Calculated properties

Task: estimate the transition-state theory on r2SCAN+rVV10 result for the reaction Hf(NMe2)4 → Hf(NMe2)3* + NMe2* (Hf(NMe2)4 = tetrakis(dimethylamido)hafnium) at a full inhibitor layer of methoxytrimethylsilane (bound by SiMe3(OMe) → SiC4H11O* + ½ H2; 2.7 per nm²) on clean W(110) (1.48 nm² cell, gas at 10 Pa) (remark: not checked against measurements; the inhibitors move aside, over an unknown barrier; with estimated vibrations).
Answer: log10 of the prefactor of the reaction from the adsorbed state in s⁻¹ (250 °C) 8.2 and log10 of the rate constant of the reaction from the adsorbed state in s⁻¹ (250 °C) -11.1

Task: estimate the transition-state theory on r2SCAN+rVV10 result for the reaction N-H* + MoO2(acac)2 → N-MoO(OH)(acac)2* (MoO2(acac)2 = bis(acetylacetonato)dioxomolybdenum) on amorphous Si3N4 with 4.3 NH2 and 4.3 NH per 100 Å² of surface (2.33 nm² cell, gas at 10 Pa) (remark: this method missed its lab check on sticking probabilities; its edge-sharing tetrahedra may be unusually reactive; one patch of a glass that a learned potential made; the slab has a lower form; with estimated vibrations).
Answer: log10 of the prefactor of the reaction from the adsorbed state in s⁻¹ (250 °C) 12.6 and log10 of the rate constant of the reaction from the adsorbed state in s⁻¹ (250 °C) 5.0

Task: estimate the transition-state theory on r2SCAN+rVV10 result for the reaction [C6H6N]* + HfCl4 → Cl* + [C6H6N]HfCl3 at a full inhibitor layer of aniline (bound by aniline + OH* → C6H6N* + H2O; 4.2 per nm²), less one molecule per cell, on amorphous HfO2 film surface with an areal OH density of 6.7/nm² (1.19 nm² cell, gas at 10 Pa) (remark: not checked against measurements; from a constrained structure, not a true saddle; one patch of a glass that a learned potential made; the products lie above the transition state; with estimated vibrations).
Answer: log10 of the prefactor of the reaction from the adsorbed state in s⁻¹ (250 °C) 13.1 and log10 of the rate constant of the reaction from the adsorbed state in s⁻¹ (250 °C) 6.8

Task: estimate the transition-state theory on r2SCAN+rVV10 result for the reaction [C2H5O]* + Ru(chd)(CO)3 → [C2H5O]Ru(chd)(CO)2* + CO (Ru(chd)(CO)3 = tricarbonyl(1,3-cyclohexadiene)ruthenium) at a full inhibitor layer of ethanol (bound by EtOH → C2H5O* + ½ H2; 5.7 per nm²), less one molecule per cell, on clean Ru(0001) (1.57 nm² cell, gas at 10 Pa) (remark: not checked against measurements; from a constrained structure, not a true saddle; the top may be a constrained point on the way into the layer; with estimated vibrations).
Answer: log10 of the prefactor of the reaction from the adsorbed state in s⁻¹ (250 °C) 12.1 and log10 of the rate constant of the reaction from the adsorbed state in s⁻¹ (250 °C) 2.2

Task: estimate the transition-state theory on r2SCAN+rVV10 result for the reaction MoCl5 → MoCl4* + Cl* at a full inhibitor layer of ethanol (bound by EtOH + OH* → C2H5O* + H2O; 3.4 per nm²), less one molecule per cell, on a-MoO3 with 4.1 OH/nm² (Mo native oxide model) (1.46 nm² cell, gas at 10 Pa) (remark: not checked against measurements; from a constrained structure, not a true saddle; one patch of a glass that a learned potential made; the top may be a constrained point on the way into the layer; with estimated vibrations).
Answer: log10 of the prefactor of the reaction from the adsorbed state in s⁻¹ (400 °C) 13.2 and log10 of the rate constant of the reaction from the adsorbed state in s⁻¹ (400 °C) 5.5

Q: What does transition-state theory on r2SCAN+rVV10 give for the reaction [C4H9S]* + SiH2I2 → I* + [C4H9S]SiH2I* at a full inhibitor layer of butanethiol (bound by BuSH → C4H9S* + ½ H2; 5.6 per nm²), less one molecule per cell, on clean TiN(100) surface (1.78 nm² cell, gas at 10 Pa) (remark: not checked against measurements; other bonds change too; the reference layer relaxed to a lower form; with estimated vibrations)?
A: The log10 of the prefactor of the reaction from the adsorbed state in s⁻¹ (400 °C) is 13.4 and the log10 of the rate constant of the reaction from the adsorbed state in s⁻¹ (400 °C) is 3.4.

Q: What does transition-state theory on r2SCAN+rVV10 give for the reaction O-[C3H9Si]* + Ru(EtCp)2 → O-Ru(EtCp)* + [C3H9Si]EtCp (Ru(EtCp)2 = bis(ethylcyclopentadienyl)ruthenium) at a full inhibitor layer of (dimethylamino)trimethylsilane (bound by SiMe3(NMe2) + H* → SiC3H9* + C2H7N; 2.8 per nm²), less one molecule per cell, on Cu2O(100) with a bridging OH density of 5.6 nm⁻², as a model of the native oxide on Cu (1.43 nm² cell, gas at 10 Pa) (remark: not checked against measurements; from a constrained structure, not a true saddle; with estimated vibrations)?
A: The log10 of the prefactor of the reaction from the adsorbed state in s⁻¹ (250 °C) is 13.0 and the log10 of the rate constant of the reaction from the adsorbed state in s⁻¹ (250 °C) is -35.5.

Q: What does transition-state theory on r2SCAN+rVV10 give for the reaction BuSH → SBu* + H* (by S-H scission, opening one of the surface's Si-O bonds; BuSH = butanethiol) on α-cristobalite SiO2(101) with a surface OCH3 density of 4.9 nm⁻² (1.63 nm² cell, gas at 10 Pa) (remark: this method missed its lab check on sticking probabilities; with estimated vibrations)?
A: The log10 of the prefactor of the reaction from the adsorbed state in s⁻¹ (250 °C) is 11.2 and the log10 of the rate constant of the reaction from the adsorbed state in s⁻¹ (250 °C) is -8.0.

Q: What does transition-state theory on r2SCAN+rVV10 give for the reaction MoCp2H2 → MoH2(C5H5)* + C5H5* (MoCp2H2 = bis(cyclopentadienyl)dihydridomolybdenum) on clean C54-TiSi2(001) (1.57 nm² cell, gas at 10 Pa) (remark: this method missed its lab check on sticking probabilities; a higher saddle may lie on the way; other bonds change too; the adsorbed molecule has a nearly broken bond; the slab has a lower form; with estimated vibrations)?
A: The log10 of the prefactor of the reaction from the adsorbed state in s⁻¹ (250 °C) is 13.6 and the log10 of the rate constant of the reaction from the adsorbed state in s⁻¹ (250 °C) is 2.2.

Q: What does transition-state theory on r2SCAN+rVV10 give for the reaction Ru(EtCp)2 → Ru(EtCp)* + EtCp* (Ru(EtCp)2 = bis(ethylcyclopentadienyl)ruthenium) at a full inhibitor layer of aniline (bound by aniline → C6H6N* + ½ H2; 2.0 per nm²) on clean Co(0001) (1.47 nm² cell, gas at 10 Pa) (remark: not checked against measurements; from a constrained structure, not a true saddle; the inhibitors move aside, over an unknown barrier; with estimated vibrations)?
A: The log10 of the prefactor of the reaction from the adsorbed state in s⁻¹ (250 °C) is 13.1 and the log10 of the rate constant of the reaction from the adsorbed state in s⁻¹ (250 °C) is -4.0.

Task: estimate the transition-state theory on r2SCAN+rVV10 result for the reaction [C2H2N3]* + HfCl4 → Cl* + [C2H2N3]HfCl3* at a full inhibitor layer of 1,2,4-triazole (bound by triazole → C2H2N3* + ½ H2; 5.4 per nm²) on clean Cu(111) (1.48 nm² cell, gas at 10 Pa) (remark: not checked against measurements; from a constrained structure, not a true saddle; the top may be a constrained point on the way into the layer; with estimated vibrations).
Answer: log10 of the prefactor of the reaction from the adsorbed state in s⁻¹ (250 °C) 13.1 and log10 of the rate constant of the reaction from the adsorbed state in s⁻¹ (250 °C) 1.3

Task: estimate the transition-state theory on r2SCAN+rVV10 result for the reaction Mo(CO)6 → Mo(CO)5* + CO* at a full inhibitor layer of pyrrole (bound by pyrrole → C4H4N* + ½ H2; 4.6 per nm²) on bare Mo(110) (1.54 nm² cell, gas at 10 Pa) (remark: not checked against measurements; a structure isn't fully relaxed; from a constrained structure, not a true saddle; with estimated vibrations).
Answer: log10 of the prefactor of the reaction from the adsorbed state in s⁻¹ (250 °C) 9.0 and log10 of the rate constant of the reaction from the adsorbed state in s⁻¹ (250 °C) -25.9